Computed values

SrMoO4 (I41/a), at 16 GPa | TASK | electron band mass 3.37 mₑ
Be2Cl3I (Cm) | GLLB-SC | electron band mass 0.63 mₑ
LaRbO2 (R-3m) | rMGGAC | electron band mass 0.68 mₑ
ScLiSe2 (P3m1) | HSE06 | electron band mass 0.82 mₑ
PbMg3SrN4 (Cm), under uniaxial strain of +3% in the [001] direction | PBEsol | electron band mass 0.13 mₑ
CH4N2Se (P21212), at 2 GPa | LDA | electron band mass 1.15 mₑ
Ta2Na2Se3S (P3m1), +1% equibiaxial strain in (0001) | PBEsol | electron band mass 0.49 mₑ
Li12As2BiP (Imm2) | r²SCAN+D4 | electron band mass 0.30 mₑ
CdPbHg4Se2Te4 (C2) | r²SCAN (remark: doubtful) | electron band mass 0.73 mₑ
Cd3Mg3Se2Te4 (P3m1) | LDA | electron band mass 0.11 mₑ
C4H8N10O8 (P-1) | r²SCAN+D3(BJ) (remark: doubtful) | electron band mass 4.40 mₑ
BiLaZn2O6 (R-3), shear strain of +5.4% between the [11-20] and [1-100] directions | r²SCAN | electron band mass 0.49 mₑ
RbCrSe2 (R-3m) | OFR2 | electron band mass 0.41 mₑ
InGa4P2As3 (Imm2) | PBEsol | electron band mass 0.04 mₑ
silica (P2_1), shear strain of +4.5% between the [100] and [010] directions | HSE06 | electron band mass 0.56 mₑ; vs lab value: SiO2 (amorphous): electron mass 0.5 m_e (film, tunnelling effective mass, thermally grown thin oxide, Fowler-Nordheim tunnelling)
monoclinic cadmium metasilicate, under uniaxial strain of +2% in the [010] direction | HSEsol | electron band mass 0.38 mₑ
InAl4P2As3 (Imm2) | OFR2 | electron band mass 0.35 mₑ
cadmium cyanamide (I-42d) | PBEsol | electron band mass 0.83 mₑ
CH6BF4N3 (R3m), under an applied pressure of 3 GPa | HSE06+D3 | electron band mass 1.95 mₑ
Ge6H14O5 (C2), under an applied pressure of 3 GPa | HISS | electron band mass 0.75 mₑ
Sr2AlNbO6 (Fm-3m), +1.5% biaxial strain in the (111) plane | r²SCAN (remark: doubtful: the result may have an error that comes from the set-up or the analysis) | electron band mass 0.98 mₑ
ScYGe2O7 (C2) | revTPSS | electron band mass 0.46 mₑ
TiZrK2O6 (Cm), +1.6% strain along the [100] axis, no transverse cell relaxation | HSE06 | electron band mass 1.51 mₑ
C4H6N2S2Sn (Pmmn) | r²SCAN+D3(BJ) | electron band mass 1.26 mₑ